## ordered Ga7.5Al4.5Se6S5P (Cm, #8), near configuration
PET-OMat-S+D3(BJ) (machine-learned potential) results
pair interaction energy E_int (negative values indicate attraction): -0.697 eV

## Al7GeC4O4 (R3m), middle pair
DFT-LDA results
remark: doubtful: it includes the strain energy of another functional's geometry
pair interaction energy E_int (negative values indicate attraction): -1.293 eV

## C3 Ge11 In1 Sn3 (P1, #1), near configuration
PET-OMAD-S (machine-learned potential) results
remark: doubtful: the cells may differ in a second way, such as a distortion that only some of them made, so their differences needn't come from the stated change
pair interaction energy E_int (negative values indicate attraction): -1.114 eV

## As1 Nb5 Te2 (Cm, #8), near configuration
HSE06 hybrid DFT results
remark: doubtful: it includes the strain energy of another functional's geometry
pair interaction energy E_int (negative values indicate attraction): 0.084 eV

## Cd6Hg2PS7 (Imm2), far pair
r2SCAN+D3(BJ)-ATM results
remark: doubtful: it includes the strain energy of another functional's geometry
pair interaction energy E_int (negative values indicate attraction): -0.579 eV

## As9 Ga3 La6 Pt2 Rh10 (C2, #5), near configuration
optB88-vdW results
remark: doubtful: it includes the strain energy of another functional's geometry
pair interaction energy E_int (negative values indicate attraction): -0.237 eV

## Ca4 O13 S1 Ta4 (Pmm2, #25), intermediate defect pair
DFT-LDA results
remark: doubtful: it includes the strain energy of another functional's geometry
pair interaction energy E_int (negative values indicate attraction): -2.159 eV

## B1 C7 K8 (C222, #21), near configuration
CHGNet 0.3.0 (machine-learned potential) results
pair interaction energy E_int (negative values indicate attraction): -0.959 eV

## In5 Se6 Sn1 (Cm, #8), distant dopant pair
PET-OMAD-S (machine-learned potential) results
pair interaction energy E_int (negative values indicate attraction): 0.761 eV

## As5 Ga8 Ge1 P1 Sb1 (P1, #1), near configuration
HSE06 hybrid DFT results
remark: doubtful: it includes the strain energy of another functional's geometry
pair interaction energy E_int (negative values indicate attraction): -0.073 eV

## Au10 Ga9 Sb9 Zn2 (P3, #143), distant dopant pair
PET-MAD-S 1.6 (machine-learned potential) results
pair interaction energy E_int (negative values indicate attraction): -0.147 eV

## Ta1 Ti4 W13 (Cm, #8), intermediate defect pair
r2SCAN meta-GGA results
remark: doubtful: the reference from which the result counts may be unsound
pair interaction energy E_int (negative values indicate attraction): 0.047 eV

## Cu9 Ga5 Y3 Zn1 (C2/m, #12), near configuration
BEEF-vdW results
remark: doubtful: it includes the strain energy of another functional's geometry
pair interaction energy E_int (negative values indicate attraction): 0.046 eV

## Ge2 Nb9 Pd25 (Immm, #71), intermediate defect pair
optB88-vdW results
remark: doubtful: it includes the strain energy of another functional's geometry
pair interaction energy E_int (negative values indicate attraction): 0.094 eV

## Na2ZrGe2SO6 (P1), close pair
r2SCAN+D3(BJ) results
remark: doubtful: the reference from which the result counts may be unsound
pair interaction energy E_int (negative values indicate attraction): 0.212 eV

## Al1 Ga2 Ge1 In3 Sb5 (Fmm2, #42), intermediate defect pair
optB86b-vdW results
remark: doubtful: it includes the strain energy of another functional's geometry
pair interaction energy E_int (negative values indicate attraction): -0.012 eV

## Bi1 Pt14 Si20 (P1, #1), near configuration
PET-OMAD-S (machine-learned potential) results
remark: doubtful: the cells may differ in a second way, such as a distortion that only some of them made, so their differences needn't come from the stated change
pair interaction energy E_int (negative values indicate attraction): 0.102 eV

## Sc3Ir6Al2Ga19 (C2), close pair
PET-OMAD-S (machine-learned potential) results
remark: doubtful: the cells may differ in a second way, such as a distortion that only some of them made, so their differences needn't come from the stated change
pair interaction energy E_int (negative values indicate attraction): -0.295 eV

## B15 Mg4 Ni1 (P1, #1), distant dopant pair
mBEEF results
remark: doubtful: it includes the strain energy of another functional's geometry
pair interaction energy E_int (negative values indicate attraction): -1.219 eV

## Ir4 Sn7 Zn1 (Amm2, #38), intermediate defect pair
DFT (PBEsol) results
remark: doubtful
pair interaction energy E_int (negative values indicate attraction): 0.099 eV

## Al4 N4 Na1 Ti7 (Aem2, #39), distant dopant pair
HISS results
remark: doubtful: it includes the strain energy of another functional's geometry
pair interaction energy E_int (negative values indicate attraction): -0.099 eV

## C3 Ga1 Ge8 Sn6 (P1, #1), intermediate defect pair
DFT (PBEsol) results
remark: doubtful
pair interaction energy E_int (negative values indicate attraction): -0.007 eV

## Fe8NiGa3 (C2), far pair
SevenNet-l3i5 (machine-learned potential) results
remark: doubtful: the cells may differ in a second way, such as a distortion that only some of them made, so their differences needn't come from the stated change
pair interaction energy E_int (negative values indicate attraction): 0.015 eV

## Bi1 C2 V5 Zr6 (Cm, #8), near configuration
PET-OMAD-S (machine-learned potential) results
remark: doubtful: the cells may differ in a second way, such as a distortion that only some of them made, so their differences needn't come from the stated change
pair interaction energy E_int (negative values indicate attraction): 0.135 eV

## Cd6Hg12Zn3Te19I2 (Cm), close pair
PBEsol+D3 results
remark: doubtful: it includes the strain energy of another functional's geometry
pair interaction energy E_int (negative values indicate attraction): 0.521 eV

## C9 Ru2 Ta16 (C2/m, #12), intermediate defect pair
r2SCAN+SOC results
remark: doubtful: it includes the strain energy of another functional's geometry
pair interaction energy E_int (negative values indicate attraction): -0.244 eV

## Li3 N1 O8 Ta3 (P-1, #2), near configuration
PET-OMat-S (machine-learned potential) results
pair interaction energy E_int (negative values indicate attraction): -1.174 eV

## N1 Na6 Np2 O7 (Cmmm, #65), near configuration
MS-B86bl results
remark: doubtful: it includes the strain energy of another functional's geometry
pair interaction energy E_int (negative values indicate attraction): -0.021 eV

## Cd1 S2 Se10 Zn11 (R3, #146), distant dopant pair
PET-OMAD-S (machine-learned potential) results
pair interaction energy E_int (negative values indicate attraction): 0.042 eV

## Ag1 B2 Cu4 Pd11 (Pm, #6), near configuration
HSE06 hybrid DFT results
remark: doubtful: it includes the strain energy of another functional's geometry
pair interaction energy E_int (negative values indicate attraction): -0.050 eV

## Bi2 Ga14 Se7 Te12 (P1, #1), near configuration
r2SCAN+rVV10 results
remark: doubtful: it includes the strain energy of another functional's geometry
pair interaction energy E_int (negative values indicate attraction): -0.405 eV

## Cl1 Mo3 Se7 Ta1 (P1, #1), intermediate defect pair
rVV10 results
remark: doubtful: the cell, or its vacuum, may be too small for this result
pair interaction energy E_int (negative values indicate attraction): 0.450 eV